Calculated properties

| Crystal | System | Method | Remark | Initial-state Zn 1s binding-energy shift (relative to its element's mean in the defect-free film) [eV] | Initial-state Zn 1s binding-energy shift (relative to the same atom without the defect) [eV] |
|---|---|---|---|---|---|
| amorphous In-Zn-O with In:Zn = 1:3 | Zn atom (neighbours O at 1.88, 1.90 and 2.39 Å; H at 1.75 Å; nearest metal Zn at 2.70 Å; 1.75 Å from the defect) at an O vacancy holding one H (charge +1; as H on metal; the missing O was bonded to 2 In and 2 Zn; nearest metals In at 2.1 Å, Zn at 2.2 Å, In at 2.5 Å, Zn at 2.7 Å and Zn at 2.7 Å) | r2SCAN meta-GGA | not checked against measurements; a learned potential made the glass; without the cell's charged background, about 0.2 eV higher per unit of positive charge; with the core hole its sign may differ | 1.57 | 0.37 |